{"formula": "monoclinic ZrV₂O₆", "sg": "#14", "xc": "r2SCAN+U+rVV10", "volume [Å³/atom]": 10.2}
{"formula": "triclinic AgMnSbO₄F₂", "sg": "#2", "xc": "r2SCAN+U+rVV10", "calculated band gap [eV]": 1.72}
{"formula": "orthorhombic Nb₁₁B₂N₅ (031) surface", "sg": "#31", "xc": "DFT-PBEsol", "surface energy [J/m2]": 2.74}
{"formula": "SbB2CO6", "sg": "P21/c", "xc": "r2SCAN+rVV10", "density [g/cm³]": 2.66, "energy above competing phases [meV/atom]": 135, "cohesive energy [eV/atom]": 5.87}
{"formula": "LiHfMnH6", "sg": "F-43m", "case": "(211) surface, no spin", "xc": "DFT-r2SCAN", "remark": "may be polar", "surface energy [J/m2]": 1.62}
{"formula": "monoclinic AgBe₂AlS₄", "sg": "#7", "xc": "r2SCANh", "calculated band gap [eV]": 4.16}
{"formula": "Pt3Ge5", "sg": "Pnma", "xc": "DFT-r2SCAN", "energy of formation [eV/atom]": -0.25}
{"formula": "tetragonal Pd₆AuHg₉Te₂", "sg": "#115", "xc": "r2SCAN+rVV10", "density [g/cm³]": 12.25, "energy above competing phases [meV/atom]": 50, "cohesive energy [eV/atom]": 2.51, "states at Fermi level [per eV per atom]": 0.29}
{"formula": "tetragonal Fe₃RhAl₄", "sg": "#139", "xc": "DFT-r2SCAN", "shear modulus [GPa]": 74, "Young's modulus [GPa]": 187}
{"formula": "tetragonal LaYCo₂C₂", "sg": "#115", "xc": "DFT-r2SCAN", "largest atomic moment [μB]": 1.29, "magnetisation [T]": 0.00, "size of the spin polarisation at Fermi level [%]": 0.00, "lead of parallel spins over the best other order [meV per magnetic atom]": -75}
{"formula": "Tl2Au4Se3", "sg": "Pmmn", "xc": "optB86b-vdW", "net moment [μB/atom]": 0.00}
{"formula": "hexagonal Sr₂LaMnGeF₅", "sg": "#186", "xc": "r2SCAN+U", "energy of formation [eV/atom]": -3.21}
{"formula": "SrCu2S2", "sg": "I41/amd", "case": "(103) surface", "xc": "DFT-r2SCAN", "surface energy [J/m2]": 0.52}
{"formula": "orthorhombic Sr₂Nb₂O₅", "sg": "#63", "xc": "PET-MAD, harmonic, on a structure that the potential relaxed and DFT didn't", "lowest optical phonon at Γ (negative if imaginary) by a learned potential [cm⁻¹]": 17, "highest phonon at Γ without the LO shift by a learned potential [cm⁻¹]": 646, "lowest phonon among the waves that double the cell (negative if imaginary) by a learned potential [cm⁻¹]": -78, "most imaginary phonon (negative, or 0 if there is none) by a learned potential [cm⁻¹]": -78, "top of the phonon spectrum by a learned potential [cm⁻¹]": 739}
{"formula": "tetragonal GaGeF₇", "sg": "#131", "xc": "r2SCAN+rVV10", "energy of formation [eV/atom]": -2.63}
{"formula": "monoclinic Al₂RuO₅", "sg": "#14", "xc": "DFT-r2SCAN", "volume [Å³/atom]": 9.2}
{"formula": "tetragonal CoPdGe", "sg": "#129", "case": "double counting: fixed, bands: r2scan, kelvin: 600", "xc": "r2SCAN+DMFT at 600 K with a fixed double counting, paramagnetic", "paramagnet's gap by DMFT [eV]": 0.0, "paramagnet's largest lasting local moment along one axis by DMFT [μB]": 0.44, "largest instantaneous local moment along one axis by DMFT [μB]": 1.44}
{"formula": "wurtzite-derived Mg₂SbN₃ (100) surface", "xc": "DFT-r2SCAN", "surface energy [J/m2]": 1.41}
{"formula": "cubic FeNbTe", "sg": "#216", "case": "double counting: fixed, bands: r2scan, kelvin: 600", "xc": "r2SCAN+DMFT at 600 K with a fixed double counting", "magnetic ions' share of the states at the poorer edge of the gap by DMFT, taken as 0 if there is no gap or a wide band sets it [%]": 0.00}
{"formula": "NbCoB", "sg": "P-62m", "xc": "DFT-r2SCAN", "bulk modulus [GPa]": 264}
{"formula": "cubic Mg₃NiO₄", "sg": "#221", "xc": "DFT-r2SCAN", "energy of formation [eV/atom]": -2.54}
{"formula": "Pm3Ag2", "sg": "P4/mmm", "xc": "DFT-r2SCAN", "energy of formation [eV/atom]": -0.23}
{"formula": "AlF3", "sg": "Fd-3m", "xc": "DFT-r2SCAN", "energy of formation [eV/atom]": -3.85, "expt.": "AlF3 (R-3c): formation enthalpy = -1510.4 kJ/mol (single crystal, 298.15 K, fluorine combustion calorimetry)"}
{"formula": "Zr2Nb6Mn9Be2", "sg": "P-6m2", "case": "no spin", "xc": "DFT-r2SCAN", "density [g/cm³]": 7.96, "cohesive energy [eV/atom]": 4.48, "states at Fermi level [per eV per atom]": 0.79}